Calculated properties

formula  space group  system  theory  remark  result
TiLi2RbCsSe4  P2  -  PET-OMAD-S+D3(BJ) (machine-learned potential)  -  lowest optical phonon at the zone centre (negative if imaginary) 38.28 cm⁻¹
Sn2PbSrO6  R3  +0.8% uniaxial strain along [0001]  DFT-r2SCAN  -  static dielectric constant 13.3
IrNbTaTi  F-43m  -1.5% biaxial strain in the (001) plane  DFT-PBEsol  without LO-TO splitting  highest zone-center phonon 271 cm-1
ZnAu2GeSe4  I-42m  -  PET-OMat-S (machine-learned potential)  without LO-TO splitting  highest zone-center phonon 226 cm-1
LiRbCl2  P4/nmm  -  PET-OMat-S (machine-learned potential)  -  lowest optical phonon at the zone centre (negative if imaginary) 36.92 cm⁻¹
Sn2PAs  R3m  -  DFT-PBEsol  -  formation energy 0.05 eV/atom
In4N2PAs  P3m1  -  DFT-HSE06  doubtful: it includes the strain energy of another functional's geometry  formation energy 0.06 eV/atom
Zr2FeLiO6  R3  -  GW (G0W0 from r²SCAN)  -  calculated band gap 3.70 eV
Sn2AlMgBa  I-4m2  -  SevenNet-0 (machine-learned potential)  without LO-TO splitting  highest zone-center phonon 206 cm-1
Sn8AuCuNi2  I4/mmm  -  LDA (VWN)  -  calculated band gap 0.00 eV
Al4CuPdLa2  Amm2  -  DFT-r2SCAN  -  calculated band gap 0.00 eV
AuAgBr2Cl2  P-1  -4.5% biaxial strain in the (001) plane, other dimensions held  rVV10  -  lowest optical phonon at the zone centre (negative if imaginary) 30.13 cm⁻¹